Computed values

the gas-phase protolysis SiHCl3 + HI → SiHCl2I + HCl; ωB97M-V//ωB97X-D3(BJ); reaction enthalpy at 298 K 21.6 kJ/mol; Gibbs energy of reaction at 100 °C and 1 bar 18.3 kJ/mol; Gibbs energy of reaction at 200 °C and 1 bar 17.5 kJ/mol; Gibbs energy of reaction at 300 °C and 1 bar 16.6 kJ/mol; Gibbs energy of reaction at 400 °C and 1 bar 15.8 kJ/mol
gas-phase reaction AlH2(vinyl) → AlH3 + C2H2; ωB97M-V//PBE0-D3(BJ) (remark: not checked against measurements); reaction enthalpy at 298 K 185.1 kJ/mol; Gibbs energy of reaction at 298 K and 1 bar 149 kJ/mol; Gibbs energy of reaction at 500 K and 1 bar 125 kJ/mol; Gibbs energy of reaction at 700 K and 1 bar 100 kJ/mol
gas-phase conversion of TaF5 to Ta(CH3O)F4 via protonolysis by CH3OH with release of HF; ωB97M-V//ωB97X-D3(BJ) (remark: this method missed its lab check on transition metals' reaction enthalpies); reaction enthalpy at 298 K 7.7 kJ/mol; Gibbs energy of reaction at 100 °C and 1 bar 9.7 kJ/mol; Gibbs energy of reaction at 200 °C and 1 bar 10.7 kJ/mol; Gibbs energy of reaction at 300 °C and 1 bar 11.5 kJ/mol; Gibbs energy of reaction at 400 °C and 1 bar 12.3 kJ/mol
the gas-phase reaction Al(EtCp)Cl2 → Al(CH3)Cl2 + cyclo[C(CH2)CHCHCHCH]; optB88-vdW//PBE0-D3(BJ) (remark: not checked against measurements); reaction enthalpy at 298 K 129.0 kJ/mol
gas-phase oxidative-addition pathway from Co(CO)3 + NH3 to CoH(NH2)(CO)3; PW6B95-D3(BJ)//ωB97X-D3(BJ) (remark: the same calculation in ωB97M-V missed its lab check on transition metals' reaction enthalpies; a species has a lower, rearranged form); reaction enthalpy at 298 K 56.0 kJ/mol
gas-phase reaction Pb(NMe2)4 → PbH(NMe2)3 + MeN=CH2; ωB97M(2)//PBE0-D3(BJ) (remark: not checked against measurements); reaction enthalpy at 298 K 73.5 kJ/mol
gas-phase reaction AsI3 + NH3 → AsI2(NH2) + HI; PBE0-D3(BJ) (remark: not checked against measurements); reaction enthalpy at 298 K 67.6 kJ/mol; reaction entropy at 298 K and 1 bar 13 J/(mol K)
the gas-phase reaction Si(CH3)3(N(CH3)2) + C6H5OH → Si(CH3)3(OC6H5) + HN(CH3)2, second reactant: a molecular model of a phenolic hydroxyl; surface modeled: an oxidised carbon mask, or a resist; ωB97M-V//ωB97X-D3(BJ) (remark: not checked against measurements); reaction enthalpy at 298 K -49.9 kJ/mol; Gibbs energy of reaction at 100 °C and 1 bar -45.4 kJ/mol; Gibbs energy of reaction at 200 °C and 1 bar -43.6 kJ/mol; Gibbs energy of reaction at 300 °C and 1 bar -41.6 kJ/mol; Gibbs energy of reaction at 400 °C and 1 bar -39.5 kJ/mol
gas-phase reaction AsH2(OtBu) → AsH + tBuOH; r²SCAN-D4//PBE0-D3(BJ) (remark: not checked against measurements); reaction enthalpy at 298 K 124.6 kJ/mol
gas-phase reaction Mo(PhEt)2 → Mo(PhEt) + PhEt, PhEt: ethylbenzene; RPBE//PBE0-D3(BJ) (remark: not checked against measurements); reaction enthalpy at 298 K 269.8 kJ/mol
gas-phase reaction PMe3 + NH3 → PMe2(NH2) + CH4; ωB97M-V//PBE0-D3(BJ) (remark: not checked against measurements); reaction enthalpy at 298 K -22.7 kJ/mol; Gibbs energy of reaction at 298 K and 1 bar -24 kJ/mol; Gibbs energy of reaction at 500 K and 1 bar -26 kJ/mol; Gibbs energy of reaction at 700 K and 1 bar -27 kJ/mol
gas-phase reaction Zr(NMe2)3(OiPr) → ZrH(NMe2)3 + Me2CO; ωB97M(2)//PBE0-D3(BJ) (remark: not checked against measurements); reaction enthalpy at 298 K 219.0 kJ/mol
gas-phase reaction Al(EtCp)(CH3)2 → AlH(CH3)2 + cyclo[C(CHCH3)CHCHCHCH]; optB88-vdW//PBE0-D3(BJ) (remark: the same calculation in ωB97M-V missed its lab check); reaction enthalpy at 298 K 151.0 kJ/mol
gas-phase reaction W(NMe2)6 + H2O → W(NMe2)5(OH) + HNMe2; r²SCAN-D4//PBE0-D3(BJ) (remark: not checked against measurements); reaction enthalpy at 298 K -24.7 kJ/mol
gas-phase reaction GaMe2Cl + NH3 → GaMe2(NH2) + HCl; PBE0-D3(BJ) (remark: not checked against measurements); reaction enthalpy at 298 K 88.1 kJ/mol; reaction entropy at 298 K and 1 bar -1 J/(mol K)
gas-phase reaction MoO2HBr → MoO2 + HBr; ωB97M(2)//PBE0-D3(BJ) (remark: not checked against measurements); reaction enthalpy at 298 K 323.4 kJ/mol